Calculations on Mo overlayer of adatoms on Si-terminated Mo₃Si(110) (surface cell area 1.35 nm²) with r2SCAN+rVV10//rev-vdW-DF2 (remark: not checked against measurements; at best metastable in rev-vdW-DF2) yield an adlayer formation energy per adsorbate at 18.5/nm², with bulk Mo as the reference state of 0.49 eV.